SrBr2 (P63/mmc); SCAN; formation energy per atom: -2.36 eV atom⁻¹; vs observed: SrBr2 (P4/n): formation enthalpy -717.6 kJ/mol (298 K)
Ni3Cu3Ga2 (Pmmm); DFT-HSE06; formation energy per atom: -0.24 eV atom⁻¹
TmAgTe2 (P-421m); DFT-PBEsol; formation energy per atom: -0.80 eV atom⁻¹
Y2Pb (P4/nmm); PET-MAD-S 1.6 (machine-learned potential); formation energy per atom: -0.63 eV atom⁻¹